Calculated properties

Compound & Symmetry & Case & Theory & Density of states N(E) averaged over approximately E_F ± 0.4 eV [states/eV per atom] \\
\hline
Cu1 Ir3 Zn4 & I4/mmm & Li-on-Zn substitution (LiZn), doped with 25% lithium & hybrid DFT (HSE06) & 0.378 \\